DFT results

compound	space group	method	result
Ca₂AlTaO₆	P4/mmm	GGA-PBEsol	hole conductivity effective mass (directional harmonic mean) 1.203 m_0
HfZrN₂	P-6m2	PW91	volume per atom 12 Å3/atom